Formula & Symmetry & System & Functional & Remark & Result \\
\hline
interstitially incorporated La in amorphous Na₂Si₂O₅ & - & in the +1 charge state, mean over the most stable site of each cell & r2SCAN & a learned potential made the glass & net atomic charge of La from Bader analysis 2.21 e; total magnetization 0.0 μB \\
O interstitial near the interfaces of HfO₂ on SiO₂ on Si(110) & - & 1.1 Å into the amorphous HfO2 from interface 3, the second interface of SiO2 with HfO2, bonded to 3 Hf + 1 O at charge 0, bonded to 2 Hf at charge -2, Fermi level at the VBM of Si, against O2 molecules & HSE06 & one site in one model; its depth differs with its charge; not checked against measurements & formation energy, charge state -2 0.04 eV \\
homogeneous gas-phase protolytic reaction between Mo(NH₂)₂Cl₃ and NH₃ producing Mo(NH₂)₃Cl₂ and HCl & - & - & ωB97M-V//ωB97X-D3(BJ) & - & κ_Eckart (highest TS, 100 °C) 1; κ_Eckart (highest TS, 200 °C) 1; κ_Eckart (highest TS, 300 °C) 1; κ_Eckart (highest TS, 400 °C) 1 \\
bare anatase TiO2(101) & - & F atom (in ClF2; bonded to Cl; F-Cl 1.64 Å) of reacted ClF3 (split into ClF2 (on O) and F (on Ti)), coverage 0.86 per nm² & r2SCAN ΔSCF on r2SCAN+rVV10 geometries & its lab check passed, but had no case like this; other products may be lower; less sure, as electrons probably drifted into a level that the hole pulls down & F 1s core-level binding energy (CLBE, from the surface's pre-adsorption vacuum level, aligned to one measured peak) 692.10 eV \\
reactant complex (RC) of the oxidative addition RhCl₃(g) + PH₃(g) → RhH(PH₂)Cl₃(g) & - & 2S+1 = 1 & PBE0-D3(BJ)//ωB97X-D3(BJ) & not checked against measurements; a ground state's spin is unsure & ΔH(298 K) relative to separated reactants -191.8 kJ/mol \\
Fe adatom on W(211) & - & - & transition-state theory on r2SCAN+rVV10 with PBEsol's prefactor & this method missed its lab check on barriers; the slab's magnetism may be an artefact & single-path hopping rate in the second most favourable direction at 25 °C 1e-15 s⁻¹; single-path hopping rate in the second most favourable direction at 100 °C 3.4e-10 s⁻¹; single-path hopping rate in the second most favourable direction at 250 °C 0.00068 s⁻¹; single-path hopping rate in the second most favourable direction at 400 °C 2.1 s⁻¹ \\
HfZrO4 & Pc & Ga on Hf's site next to N on O's site, polar orthorhombic phase, Hf and Zr in alternate (001) planes, charge +3, spin 1/2, on the O site with 1 Hf and 2 Zr at a mean 2.11 Å, about C1 symmetry, nucleus: O with 1 N at 1.35 Å, 1 Hf at 2.16 Å and 1 Zr at 2.36 Å, 1.35 Å from the atom with the most spin & PBEsol on HSE06 geometries & - & a_iso(¹⁷O) -3.64 MHz; uniaxial hyperfine constant b of the oxygen-17 nucleus (A∥ = a + 2b) -21.2 MHz; ¹⁷O quadrupole coupling constant -12.0 MHz; N↑ − N↓ in the atom's Voronoi cell 0.122 electrons \\
a-In–Ga–Zn–O with cation ratio In:Ga:Zn = 10:1:1 & - & In atom (bonded to 6 O; 3.38 Å from the defect) at an O vacancy holding one H (charge -1; as H on metal; the missing O was bonded to 4 In; nearest metals In at 2.0 Å, In at 2.4 Å, Zn at 2.6 Å, In at 2.8 Å and In at 2.8 Å) & HSE06 on r2SCAN geometries & such values missed their lab check, which had only other elements; a learned potential made the glass; it may ionize in a larger cell; metals trap two of the electrons, and in HSE06 such forms are almost never as stable as charge +1; includes a lasting rearrangement of the glass & QCC C_Q for In-115 -264 MHz \\
amorphous InZnO_x (In/Zn = 1/2) & - & In atom (bonded to 5 O; 3.85 Å from the defect) at an O vacancy holding one H (charge +1; as H on metal; the missing O was bonded to 2 In and 1 Zn; nearest metals Zn at 1.8 Å, In at 2.0 Å, In at 2.3 Å, In at 3.2 Å and Zn at 3.5 Å) & r2SCAN & not checked against measurements; a learned potential made the glass; without the cell's charged background, about 0.2 eV higher per unit of positive charge; with the core hole its sign may differ & initial-state In 1s core-level binding energy shift relative to the In average in the defect-free film 0.38 eV; initial-state contribution to the In 1s binding energy shift, referenced to the same atom with no defect present 0.16 eV \\
monoclinic zirconium(IV) oxide & - & Nb–Ga defect pair (Nb_{Zr}–Ga_{Zr}), charge +1, spin 1/2, about C1 symmetry, nucleus: Ga with 6 O at 1.91 to 2.15 Å, part of the defect, 2.15 Å from the atom with the most spin & DD-PBE0 on HSE06 geometries & a lower, rearranged state exists & nuclear quadrupole coupling constant (NQCC) of gallium-69 21.9 MHz; N↑ − N↓ in the atom's Voronoi cell -0.007 electrons \\
amorphous GaZnO_x (Ga/Zn = 1/2) & - & O atom (bonded to 1 Ga and 2 Zn; 3.69 Å from the defect) at an O vacancy (charge +2; the missing O was bonded to 2 Ga and 2 Zn; nearest metals Zn at 2.1 Å, Ga at 2.2 Å, Ga at 2.5 Å, Zn at 2.6 Å and Zn at 3.1 Å) & HSE06 on r2SCAN geometries & such values missed their lab check; a learned potential made the glass; includes a lasting rearrangement of the glass & ¹⁷O quadrupolar coupling constant C_Q 5.19 MHz \\
ZnSnO₃ in non-crystalline form & - & one H2O molecule, most favorable site in one cell, center to nearest glass atom 1.18 Å before insertion, shortest contact after insertion 1.39 Å for H–O, no thermal motion & r2SCAN+rVV10 & a learned potential made the glass; bonds of the glass change; for the intact gas, which may also react with the glass; the energy may include a settling of the glass & highest harmonic vibrational wavenumber of the guest in the rigid glass 3170 cm⁻¹; rigid-host harmonic frequency ω of guest mode 2 (in descending order of frequency) 2080 cm⁻¹; 3rd highest harmonic vibrational wavenumber of the guest in the rigid glass 1570 cm⁻¹; 4th highest harmonic vibrational wavenumber of the guest in the rigid glass 1090 cm⁻¹; 5th highest harmonic vibrational wavenumber of the guest in the rigid glass 1010 cm⁻¹; 6th highest harmonic vibrational wavenumber of the guest in the rigid glass 930 cm⁻¹ \\